Simulation summary

Compound  Case  Functional  Remark  Formation energy at the electrode's Fermi level (against hcp Ti and hcp Hf) [eV]
Ti_Hf substitutional defect in the TiN(001)/m-HfO2(010)/TiN(001) heterostructure with 7.5 O/nm² in excess  in m-HfO2, 10.7 Å from the outermost atomic plane of the electrode at interface 2, coordinated by 7 O, 9.4×10¹³ cm⁻²  LAK  one site in one model; not checked against measurements  1.61